isolated neutral N–Tl diatomic system, state: lowest found, energy reference: free atoms; scalar-relativistic PBE0 (remark: not checked against measurements; lacks spin-orbit coupling, which matters here); pair interaction energy at an interatomic distance of 0.8 Å 171.6 eV; pair interaction energy at an interatomic distance of 0.9 Å 104.7 eV; pair interaction energy at an interatomic distance of 1 Å 64.43 eV; pair interaction energy at an interatomic distance of 1.1 Å 39.50 eV; pair interaction energy at an interatomic distance of 1.2 Å 23.85 eV; pair interaction energy at an interatomic distance of 1.3 Å 14.04 eV
an isolated pair of neutral Ag and Hg atoms, lowest electronic state found, relative to the separate atoms; scalar-relativistic PBE0 (remark: not checked against measurements); pair interaction energy at an interatomic distance of 2.6 Å -0.191 eV
an isolated pair of neutral Ru and Hg atoms, lowest electronic state found, relative to the separate atoms; scalar-relativistic CCSD(T) (remark: not checked against measurements); pair interaction energy at an interatomic distance of 1.5 Å 34.47 eV; pair interaction energy at an interatomic distance of 1.6 Å 23.04 eV; pair interaction energy at an interatomic distance of 1.8 Å 9.936 eV; pair interaction energy at an interatomic distance of 2 Å 3.907 eV; pair interaction energy at an interatomic distance of 2.2 Å 1.413 eV; pair interaction energy at an interatomic distance of 2.4 Å 0.256 eV
isolated neutral Li–Se diatomic system, state: lowest found, energy reference: free atoms; scalar-relativistic ωB97M-V (remark: not checked against measurements); pair interaction energy at an interatomic distance of 0.1 Å 7176.7 eV; pair interaction energy at an interatomic distance of 0.125 Å 4989.0 eV; pair interaction energy at an interatomic distance of 0.15 Å 3617.0 eV; pair interaction energy at an interatomic distance of 0.2 Å 2060.7 eV; pair interaction energy at an interatomic distance of 0.25 Å 1278.7 eV; pair interaction energy at an interatomic distance of 0.3 Å 853.2 eV
an isolated pair of neutral Pt and Bi atoms, lowest electronic state found, relative to the separate atoms; scalar-relativistic ωB97M-V (remark: not checked against measurements); pair interaction energy at an interatomic distance of 1 Å 398.7 eV; pair interaction energy at an interatomic distance of 1.1 Å 255.6 eV
an isolated pair of neutral Si and Co atoms, lowest electronic state found, relative to the separate atoms; scalar-relativistic Hartree-Fock (remark: not checked against measurements); pair interaction energy at an interatomic distance of 0.5 Å 756.9 eV; pair interaction energy at an interatomic distance of 0.6 Å 438.2 eV; pair interaction energy at an interatomic distance of 0.7 Å 264.0 eV; pair interaction energy at an interatomic distance of 0.8 Å 156.3 eV; pair interaction energy at an interatomic distance of 0.9 Å 94.14 eV; pair interaction energy at an interatomic distance of 1 Å 58.83 eV
isolated neutral Be–Y diatomic system, state: lowest found, energy reference: free atoms; scalar-relativistic r²SCAN (remark: not checked against measurements); pair interaction energy at an interatomic distance of 0.35 Å 979.0 eV; pair interaction energy at an interatomic distance of 0.4 Å 700.6 eV; pair interaction energy at an interatomic distance of 0.45 Å 510.5 eV; pair interaction energy at an interatomic distance of 0.5 Å 379.9 eV; pair interaction energy at an interatomic distance of 0.6 Å 224.1 eV; pair interaction energy at an interatomic distance of 0.7 Å 141.4 eV
an isolated pair of neutral O and Mn atoms, lowest electronic state found, relative to the separate atoms; scalar-relativistic LDA (remark: not checked against measurements); pair interaction energy at an interatomic distance of 0.9 Å 31.82 eV; pair interaction energy at an interatomic distance of 1 Å 16.07 eV; pair interaction energy at an interatomic distance of 1.1 Å 6.552 eV; pair interaction energy at an interatomic distance of 1.2 Å 0.780 eV; pair interaction energy at an interatomic distance of 1.3 Å -3.065 eV; pair interaction energy at an interatomic distance of 1.4 Å -5.217 eV
isolated neutral Si–S diatomic system, state: lowest found, energy reference: free atoms; scalar-relativistic Hartree-Fock (remark: not checked against measurements); pair interaction energy at an interatomic distance of 0.4 Å 1108.8 eV; pair interaction energy at an interatomic distance of 0.45 Å 813.3 eV; pair interaction energy at an interatomic distance of 0.5 Å 599.4 eV; pair interaction energy at an interatomic distance of 0.6 Å 343.9 eV; pair interaction energy at an interatomic distance of 0.7 Å 211.9 eV; pair interaction energy at an interatomic distance of 0.8 Å 138.0 eV
isolated neutral Br–Re diatomic system, state: lowest found, energy reference: free atoms; scalar-relativistic LDA (remark: not checked against measurements); pair interaction energy at an interatomic distance of 0.8 Å 535.2 eV; pair interaction energy at an interatomic distance of 0.9 Å 329.5 eV; pair interaction energy at an interatomic distance of 1 Å 206.6 eV
free pair of neutral helium atoms, state: lowest found, energy reference: free atoms; scalar-relativistic r²SCAN (remark: this method missed its lab check on noble gases' repulsion below 80 eV); pair interaction energy at an interatomic distance of 1.2 Å 1.819 eV; pair interaction energy at an interatomic distance of 1.3 Å 1.216 eV; pair interaction energy at an interatomic distance of 1.4 Å 0.811 eV; pair interaction energy at an interatomic distance of 1.5 Å 0.540 eV; pair interaction energy at an interatomic distance of 1.6 Å 0.360 eV; pair interaction energy at an interatomic distance of 1.8 Å 0.161 eV
isolated neutral Sc–Kr diatomic system, state: lowest found, energy reference: free atoms; scalar-relativistic ωB97M-V (remark: not checked against measurements); pair interaction energy at an interatomic distance of 2 Å 3.850 eV; pair interaction energy at an interatomic distance of 2.2 Å 1.949 eV; pair interaction energy at an interatomic distance of 2.4 Å 1.039 eV; pair interaction energy at an interatomic distance of 2.6 Å 0.605 eV; pair interaction energy at an interatomic distance of 2.8 Å 0.381 eV; pair interaction energy at an interatomic distance of 3 Å 0.247 eV
isolated neutral Cr–I diatomic system, state: lowest found, energy reference: free atoms; scalar-relativistic PBE0 (remark: not checked against measurements); pair interaction energy at an interatomic distance of 2.2 Å -2.047 eV
isolated neutral Ga–Hf diatomic system, state: lowest found, energy reference: free atoms; scalar-relativistic LDA (remark: not checked against measurements); pair interaction energy at an interatomic distance of 0.35 Å 7822.6 eV; pair interaction energy at an interatomic distance of 0.4 Å 5267.8 eV; pair interaction energy at an interatomic distance of 0.45 Å 3679.3 eV; pair interaction energy at an interatomic distance of 0.5 Å 2639.7 eV; pair interaction energy at an interatomic distance of 0.6 Å 1409.7 eV; pair interaction energy at an interatomic distance of 0.7 Å 767.4 eV
an isolated pair of neutral Li and Bi atoms, lowest electronic state found, relative to the separate atoms; scalar-relativistic LDA (remark: not checked against measurements; lacks spin-orbit coupling, which matters here); pair interaction energy at an interatomic distance of 0.7 Å 160.2 eV; pair interaction energy at an interatomic distance of 0.8 Å 100.5 eV; pair interaction energy at an interatomic distance of 0.9 Å 63.91 eV; pair interaction energy at an interatomic distance of 1 Å 41.33 eV; pair interaction energy at an interatomic distance of 1.1 Å 27.18 eV; pair interaction energy at an interatomic distance of 1.2 Å 18.14 eV
isolated neutral As–Xe diatomic system, state: lowest found, energy reference: free atoms; scalar-relativistic r²SCAN (remark: not checked against measurements); pair interaction energy at an interatomic distance of 0.7 Å 873.4 eV; pair interaction energy at an interatomic distance of 0.8 Å 533.0 eV; pair interaction energy at an interatomic distance of 0.9 Å 331.6 eV; pair interaction energy at an interatomic distance of 1 Å 214.4 eV; pair interaction energy at an interatomic distance of 1.1 Å 143.6 eV; pair interaction energy at an interatomic distance of 1.2 Å 98.47 eV
an isolated pair of neutral He and N atoms, lowest electronic state found, relative to the separate atoms; scalar-relativistic MP2 (remark: not checked against measurements); pair interaction energy at an interatomic distance of 0.25 Å 264.5 eV; pair interaction energy at an interatomic distance of 0.3 Å 176.8 eV; pair interaction energy at an interatomic distance of 0.35 Å 120.5 eV; pair interaction energy at an interatomic distance of 0.4 Å 83.32 eV; pair interaction energy at an interatomic distance of 0.45 Å 58.37 eV; pair interaction energy at an interatomic distance of 0.5 Å 41.41 eV
isolated neutral Ar–Fe diatomic system, state: lowest found, energy reference: free atoms; scalar-relativistic r²SCAN (remark: not checked against measurements); pair interaction energy at an interatomic distance of 1.8 Å 2.627 eV; pair interaction energy at an interatomic distance of 2 Å 1.162 eV; pair interaction energy at an interatomic distance of 2.2 Å 0.549 eV; pair interaction energy at an interatomic distance of 2.4 Å 0.282 eV; pair interaction energy at an interatomic distance of 2.6 Å 0.155 eV; pair interaction energy at an interatomic distance of 2.8 Å 0.087 eV
an isolated pair of neutral N and Au atoms, lowest electronic state found, relative to the separate atoms; scalar-relativistic MP2 (remark: not checked against measurements); pair interaction energy at an interatomic distance of 1.1 Å 30.49 eV; pair interaction energy at an interatomic distance of 1.2 Å 16.89 eV; pair interaction energy at an interatomic distance of 1.3 Å 8.616 eV; pair interaction energy at an interatomic distance of 1.4 Å 3.727 eV; pair interaction energy at an interatomic distance of 1.5 Å 0.981 eV; pair interaction energy at an interatomic distance of 1.6 Å -0.452 eV
isolated neutral B–Ca diatomic system, state: lowest found, energy reference: free atoms; scalar-relativistic MP2 (remark: not checked against measurements); pair interaction energy at an interatomic distance of 0.8 Å 69.60 eV; pair interaction energy at an interatomic distance of 0.9 Å 42.82 eV; pair interaction energy at an interatomic distance of 1 Å 26.97 eV; pair interaction energy at an interatomic distance of 1.1 Å 17.66 eV; pair interaction energy at an interatomic distance of 1.2 Å 12.13 eV; pair interaction energy at an interatomic distance of 1.3 Å 8.706 eV
isolated neutral Ge–Pd diatomic system, state: lowest found, energy reference: free atoms; scalar-relativistic PBE0 (remark: not checked against measurements); pair interaction energy at an interatomic distance of 0.7 Å 672.8 eV; pair interaction energy at an interatomic distance of 0.8 Å 412.1 eV; pair interaction energy at an interatomic distance of 0.9 Å 258.7 eV; pair interaction energy at an interatomic distance of 1 Å 163.2 eV; pair interaction energy at an interatomic distance of 1.1 Å 101.2 eV; pair interaction energy at an interatomic distance of 1.2 Å 61.72 eV
isolated neutral Ne–Nb diatomic system, state: lowest found, energy reference: free atoms; scalar-relativistic MP2 (remark: not checked against measurements); pair interaction energy at an interatomic distance of 1.3 Å 20.00 eV; pair interaction energy at an interatomic distance of 1.4 Å 13.04 eV; pair interaction energy at an interatomic distance of 1.5 Å 8.560 eV; pair interaction energy at an interatomic distance of 1.6 Å 5.457 eV; pair interaction energy at an interatomic distance of 1.8 Å 2.128 eV; pair interaction energy at an interatomic distance of 2 Å 0.834 eV
isolated neutral Zn–Os diatomic system, state: lowest found, energy reference: free atoms; scalar-relativistic r²SCAN (remark: not checked against measurements; lacks spin-orbit coupling, which matters here); pair interaction energy at an interatomic distance of 1.6 Å 10.43 eV; pair interaction energy at an interatomic distance of 1.8 Å 3.503 eV; pair interaction energy at an interatomic distance of 2 Å 0.414 eV; pair interaction energy at an interatomic distance of 2.2 Å -0.710 eV; pair interaction energy at an interatomic distance of 2.4 Å -0.944 eV
isolated neutral O–S diatomic system, state: lowest found, energy reference: free atoms; scalar-relativistic PBE0 (remark: not checked against measurements); pair interaction energy at an interatomic distance of 0.35 Å 863.9 eV; pair interaction energy at an interatomic distance of 0.4 Å 614.7 eV; pair interaction energy at an interatomic distance of 0.45 Å 452.8 eV; pair interaction energy at an interatomic distance of 0.5 Å 344.3 eV; pair interaction energy at an interatomic distance of 0.6 Å 212.8 eV; pair interaction energy at an interatomic distance of 0.7 Å 123.4 eV